We ran r2SCAN on orthorhombic titanium(II) sulfide (Pnma, No. 62) and found that its elastic constant C<sub>44</sub> is 72.5 GPa, its elastic constant C<sub>55</sub> is 121 GPa and its elastic constant C<sub>66</sub> is 137 GPa.